DFT results

| Crystal | Functional | Formation energy with respect to the atom in crystalline silicon [eV] | Total-energy change for the migration step [eV] |
|---|---|---|---|
| elementary P diffusion step along the O–Si⁴⁺–O linkage around site 28 (θ(Si–O–Si) = 142°, 130°) at the model C Si(110)–SiO₂ interface | PET-MAD (a learned potential) | 5.32 | -1.25 |
| C migration along Si⁴⁺-O-Si⁴⁺ in amorphous SiO₂ (model A, across site 31, Si-O-Si angle 142°) | PET-MAD (a learned potential) | 4.52 | 0.0166 |
| Ga hopping along O-Si⁴⁺-O at a Si(110)/SiO2 interface, model A (around 17: Si-O-Si 135° and 117°) at -3.5% strain | PET-MAD (a learned potential) | 4.77 | -1.49 |
| Si jump along O-Si⁴⁺-O around site 8 (Si-O-Si bond angles of 129° and 153°) in Si(110)/SiO₂ interface model A strained by +1.1% | HSE | 3.67 | -0.119 |